Simulation summary

1. orthorhombic Cu2InAlO4 (Pnnm), neutral Cu monovacancy, pure-element reservoirs, 32-atom supercell: r²SCAN (remark: doubtful: it includes the strain energy of another functional's geometry) defect formation enthalpy ΔHf 1.45 eV
2. WMoSTe3 (P3m1), neutral W interstitial, 24-atom cell, from the pure elements: rSCAN (remark: doubtful: it includes the strain energy of another functional's geometry) defect formation enthalpy ΔHf 4.54 eV
3. rhombohedral Ti8C5 (R-3m), neutral Ti monovacancy (3-fold site), 26-site supercell, μ_Ti at the Ti-rich limit: r²SCAN defect formation enthalpy ΔHf 4.59 eV
4. rhombohedral MgZn2S3 (R3m), neutral S monovacancy (next to 1 Mg and 3 Zn), pure-element reservoirs, 24-atom supercell: PBE (remark: doubtful: it includes the strain energy of another functional's geometry) defect formation enthalpy ΔHf 3.60 eV
5. hexagonal Mg3Sn (P63/mmc), neutral Mg interstitial, 24-site supercell, μ_Sn at the Sn-rich limit: r²SCAN defect formation enthalpy ΔHf 1.90 eV
6. CsAuBr3 perovskite (I4/mmm), neutral Cs monovacancy, pure-element reservoirs, 30-atom supercell: revPBE+D3(BJ) (remark: doubtful: it includes the strain energy of another functional's geometry) defect formation enthalpy ΔHf 5.20 eV
7. 2H-CuInO2 (P63/mmc), neutral Cu interstitial, 32-atom cell, from the pure elements: PBEsol defect formation enthalpy ΔHf 2.01 eV
8. α-calcium fluoride, neutral F interstitial, 24-site supercell, μ_F at the F-rich limit: rSCAN (remark: doubtful: it includes the strain energy of another functional's geometry) defect formation enthalpy ΔHf 1.15 eV
9. triclinic Pb5CdTe6 (P-1), neutral Te monovacancy (next to 6 Pb), pure-element reservoirs, 24-atom supercell: optB88-vdW (remark: doubtful: it includes the strain energy of another functional's geometry) defect formation enthalpy ΔHf 2.21 eV
10. Ge3Si5 (Amm2), neutral Ge vacancy (site 1 of 2), under +4.5% of biaxial strain in the (001) plane, 32-atom cell, Ge-rich: PET-OMat-S (machine-learned potential) defect formation enthalpy ΔHf 3.50 eV
11. orthorhombic GeC (germanium carbide) (Imm2), neutral H interstitial, 30-site supercell, μ_Ge at the Ge-rich limit: PBEsol (remark: doubtful: it includes the strain energy of another functional's geometry) defect formation enthalpy ΔHf -0.20 eV
12. orthorhombic Cu2InGaO4 (Pmma), neutral Ga monovacancy, pure-element reservoirs, 32-atom supercell: PET-OMat-S+D3(BJ) (machine-learned potential) defect formation enthalpy ΔHf 6.70 eV
13. BiSb3SeTe5 (Cm), neutral Te vacancy (site 2 of 5), 30-atom cell, from the pure elements: r2SCAN+rVV10 (remark: doubtful: it includes the strain energy of another functional's geometry) defect formation enthalpy ΔHf 1.58 eV
14. fcc Ir (Fm-3m), neutral Ir interstitial, 27-atom cell, from the pure elements: MEAM (force field) defect formation enthalpy ΔHf 18.35 eV
15. trigonal W2SSe3 (P3m1), neutral Se monovacancy (site 1 of 3), pure-element reservoirs, 24-atom supercell: r2SCAN+D3(BJ) defect formation enthalpy ΔHf 3.17 eV
16. tetragonal GePb2 (I-4m2), neutral Ge on the Pb site (next to 2 Ge and 2 Pb), 30-site supercell, μ_Pb at the Pb-rich limit: optB88-vdW (remark: doubtful: it includes the strain energy of another functional's geometry) defect formation enthalpy ΔHf -1.01 eV